r²SCAN ΔSCF on HSE06 geometries gives a Si atom (bonded to 4 Si at 2.35 to 2.36 Å; 7.2 Å into the Si from the Si/SiO2 interface at the channel's lower face) in a stack of HfO2/SiO2 on Si(001) (model 2) (remark: atoms' shifts narrowly missed their lab check; one small model of the interface; the frozen core made Si's shifts 12% too large in test molecules) a Si 2p BE shift (reference: mean Si⁰ peak position inside the Si layer) of -0.01 eV.
PBEsol predicts that a 3-atom Mo cluster on θ-TaN(0001), with a full layer of NH in the places of the next N (lowest form found, unreacted with the surface) (remark: the same calculation in r2SCAN+rVV10 missed its lab check; rests on an intact structure that is metastable against reacting with the surface; an idealized termination) has a cluster binding energy per atom vs. separated adatoms on the surface (positive = bound) of 0.74 eV, an energy to remove one atom from the cluster as an isolated adatom of 1.75 eV, a formation energy per atom relative to the bulk metal of 2.68 eV and a cohesive energy per atom of the adsorbed cluster, including its bonding to the surface, vs. free atoms (positive = bound) of 4.44 eV.
r²SCAN + Boltzmann transport with a constant mean free path predicts that orthorhombic BaNi2P4 in Immm (r²SCAN geometry, a < b < c setting) (remark: this method missed its lab check) has a normal Hall coefficient at 295 K (low field along a, negative for n-type conduction) of 3.24 ×10⁻¹⁰ m³/C, an initial slope dρ_H/dB of the ordinary Hall resistivity for B ∥ b at 295 K (negative if electron-like) of 7.00 ×10⁻¹⁰ m³/C, an ordinary part of the weak-field Hall coefficient at 295 K for H//c (R_H < 0 if electron-like) of 2.84 ×10⁻¹⁰ m³/C and a directional mean of the ordinary Hall coefficient for ω_cτ ≪ 1 at 295 K (R_H < 0 for electrons) of 4.36 ×10⁻¹⁰ m³/C.
ωB97M-V//ωB97X-D3(BJ) gives the gas-phase dissociative ionization e⁻ + CuCp(C2Me2) → CuCp + MeC≡CMe⁺ + 2 e⁻ (C2Me2: 2-butyne) (remark: not checked against measurements) a thermochemical threshold at 0 K of 10.79 eV.
PBE0-D3(BJ) gives the gas-phase reaction SiMe(NMe2)3 → SiMe(NMe2)2 + NMe2 a reactant Si-N distance to the leaving group of 1.723 Å, a total Wiberg-Mayer bond index to the leaving ligand of 0.82, a relaxed stretching force constant of the bond being broken of 407 N/m, a Σq_Bader over the atoms of the leaving ligand, reactant state of -0.79 e and a non-ZPE-corrected dissociation energy to fragments in their unrelaxed geometries of 404 kJ/mol.
r2SCAN gives P migration by the vacancy mechanism in wurtzite AlN in P63mc (path: the lowest for long-range travel within one plane, on N's site, paired with a vacancy of N, charge +1) (remark: a rival form or path lies close; not checked against measurements) a ΔP_min, lowest principal value of the transition-state elastic dipole tensor less the orientational average of the ground-state one (P > 0 for expansion) of -1.9 eV, a second-largest eigenvalue of the migration dipole tensor P_sad − ⟨P_gs⟩, ground state averaged over its orientations, positive sign for dilation of 1.1 eV and a ΔP_max, largest principal elastic dipole of the transition state after subtracting the orientation-averaged ground-state dipole (positive for dilatation of the crystal) of 18.4 eV.
HSE06 on r²SCAN geometries gives an extra La atom in organosilicate glass (SiCOH) with CH2 as a quarter of its bridges (charge +2, Fermi level at mid-gap, mean over cells' lowest sites) (remark: not checked against measurements; the glass is a bond-switching model) an incorporation energy relative to an isolated La atom of -3.33 eV.
r²SCAN+rVV10 gives the reaction Al* + CO(g) → Al(CO)* at a top Al atom (originally bonded to 4 F and 2 O) on AlOF in the amorphous phase (restructured surface, 1.39 nm² supercell) (remark: not checked against measurements; a state may be metastable; one site of one small amorphous model) an energy change on ligand uptake of -0.05 eV.
CCSD(T)//ωB97X-D3(BJ) predicts that the gas-phase dissociative ionization e⁻ + TeCl(OMe) → Te(OMe) + Cl⁺ + 2 e⁻ (remark: not checked against measurements) has a thermochemical threshold at 0 K of 15.62 eV.
PBEsol ΔSCF on r²SCAN+rVV10 geometries gives an O atom (bonded to H and C) of intact adsorbed acetylacetone (enol) on clean (100) surface of silicon with p(2×2) ordering of buckled dimers (coverage 0.85 × 10¹⁴ cm⁻²) (remark: at best metastable, as a reacted form is lower) an O 1s binding energy (referenced to the vacuum level of the adsorbate-free surface, calibrated to one measured line) of 537.05 eV.
RPBE predicts that interstitial P in Mo3Si in Pm-3n (remark: not checked against measurements; a host atom left its site as it relaxed) has an E_f − E_f,min for P sites, Mo-rich limit bounded by zero native defect formation energy of 6.31 eV, an E_f − E_f,min for P sites, Si-rich limit bounded by zero native defect formation energy of 4.34 eV and a formation energy above that of the most favorable P site, for chemical potentials at the middle of their allowed range of 5.01 eV.
r²SCAN+rVV10 predicts that wurtzite-type AlN containing Si at 6.25% of cation sites and charge-balancing cation vacancies at 2.08% of cation sites ((0001) layer biaxially strained by +3%, one Al44Si3N48 quasirandom cell, no configurational averaging) has a crystal density of 3.135 g/cc, an effective polar phonon frequency perpendicular to c of 621 cm-1 and an effective polar-mode frequency along the c-axis of 576 cm-1.
r2SCAN predicts that interstitial P at the Σ9 (114)[1-10] symmetric tilt grain boundary in bcc W (one P atom per 0.21 nm² of boundary, pulled along its normal at 0 K with the lateral lattice held, 34-site bicrystal 4.5 Å across at its narrowest with boundaries 13 Å apart, strain counted from the clean bicrystal's length) (remark: not fully relaxed) has a distance from the center of the largest void to the nearest nucleus at 15% strain of 2.9 Å and a largest lateral slip between neighbouring atoms (at 15% strain) of 1.2 Å.
rev-vdW-DF2 predicts that the reaction SiOC(CH3)(CHC(CH3)(O))* → acac* + Si* on Rh(211) (acac: acetylacetonate) has an O-Si bond length in the transition state (breaking bond) of 2.91 Å, an abs(ν_imag) at the TS, rigid slab of 47 cm-1, a transition-state net Bader charge of the adsorbate of 0.18 e and an E_ZPE(TS) − E_ZPE(IS) of -0.03 eV.
rev-vdW-DF2 predicts that the reaction Ti(NH3)CpCl2* → Ti(NH2)CpCl2* + H* on N/Ti-terminated TiN(100) (remark: this method puts whole depositions too far uphill) has a ΔE_r (each adsorbed species calculated separately) of -0.54 eV.
r²SCAN on HSE06 geometries predicts that the O_i-P_Si associate in 4H-carborundum in P63mc (4H polytype, charge 0, spin 1/2, on the hexagonal site of Si, about Cs symmetry, nucleus: C with 1 P at 1.81 Å and 3 Si at 1.90 Å, 1.81 Å from the atom with the most spin, mean of 2 alike) (remark: this charge is never the stable one) has a Voronoi spin population of the atom of 0.054 electrons.
LAK ΔSCF on r²SCAN geometries predicts that an O atom (neighbours Ga at 1.92 Å (which has 5 O), In at 2.15 Å (6 O), In at 2.22 Å (6 O), In at 2.28 Å (6 O)) in amorphous In-Ga oxide (In:Ga = 1:1) (defect-free, quenched sample 1) (remark: not checked against measurements; a learned potential made the glass) has an O 1s chemical shift in binding energy, referenced to the average of all O sites in the defect-free film of 0.03 eV.
B3LYP-D4/C-PCM with no outer waters gives aqueous [WO2(C3H3O4)2(H2O)] (distorted octahedral, singlet, ligand bound by 3 carboxyl O, protonated at carboxyl O ×2; ligand, in any protonation state: malonate) a shortest W–O bond distance to the ligand's carboxyl O of 1.962 Å, a d_max(W–O_carboxyl) of 2.247 Å, a W–O_oxo distance of 1.727 Å and a W–O(H2O) bond length of 2.317 Å.
HSE06 gives the point defect Mn_Ga in gallium mononitride (GaN) (charge +2, spin 1, about C3v symmetry, nucleus: Ga with 4 N at 1.93 to 2.04 Å, 3.21 Å from the atom with the most spin, mean of 3 alike) a C_Q(⁶⁹Ga) of 29.2 MHz, a η_Q of 0.16, a Voronoi spin population of the atom of 0.007 electrons, an atomic s spin population ρ_s (PAW sphere) of 0.003 electrons and a p-projected spin magnetization within the atom's PAW sphere of 0.005 electrons.
r²SCAN+rVV10//rev-vdW-DF2 gives the reaction Ru(cyclo[CH2CHCHCHCHCH])* → Ru* + cyclo[CH2CHCHCHCHCH]* on Ru/Si-terminated CsCl-type RuSi(110) (remark: this method puts whole depositions too far uphill) a ΔE_r (each adsorbed species calculated separately) of 1.04 eV.
ωB97M-V/C-PCM//B3LYP-D4 gives germanium Ge-Ge bond oxidation (aqueous, oxidizer H2O2, cluster model GeH(GeH3)F-GeH3) (+3 explicit H2O, 1 M etchant, 1-step oxidation, alternative to the lowest route found) (remark: this method missed its lab check; ωB97M-V's barriers for Ge and SiGe are far above those from measured etch rates) an activation free energy at 25 °C (largest rise from the reactants or any earlier minimum) of 137.3 kJ/mol.
DD-PBE0 predicts that H_i in low-density a-InGaZnO4 (ρ = 5.24 g/cm³) (mean value over samples) (remark: a learned potential made the glass; not checked against measurements) has a conduction band minimum minus the (+1/-1) transition level from the lowest formation energy over sites in each charge state (only the hydride included for -1) of -0.15 eV.
rev-vdW-DF2 gives adsorbed SiH2Cl on Mo(111) a net QTAIM charge on the adsorbate of -0.85 e, an adsorption-induced work function change at a coverage of one adsorbate per 1.2 nm² of 0.22 eV and a maximum harmonic vibrational wavenumber of the adsorbate of 1430 cm-1.
r²SCAN-D4//ωB97X-D3(BJ) predicts that the gas-phase dissociative electron attachment e⁻ + IrO3 → IrO2⁻ + O (remark: not checked against measurements) has a thermochemical threshold at 0 K of 1.55 eV.